Simulation summary

gas-phase reaction ReCp(CO)2(SMe2) → ReCp(CO)(SMe2) + CO by PBE0-D3(BJ) -> Re-C bond distance to the departing ligand in the reactant complex 1.890 angstrom, total Mayer-Wiberg bond order to the leaving ligand 1.26, relaxed stretching force constant of the bond being broken 414 N/m, atoms-in-molecules (AIM) charge on the leaving ligand in the reactant -0.40 e, bond snapping energy (electronic, unrelaxed fragments) 359 kJ mol⁻¹
gas-phase reaction ReEt(CO)5 → ReEt(CO)4 + CO by PBE0-D3(BJ) -> Re-C bond distance to the departing ligand in the reactant complex 1.991 angstrom, total Mayer-Wiberg bond order to the leaving ligand 0.81, relaxed stretching force constant of the bond being broken 266 N/m, atoms-in-molecules (AIM) charge on the leaving ligand in the reactant -0.18 e, bond snapping energy (electronic, unrelaxed fragments) 227 kJ mol⁻¹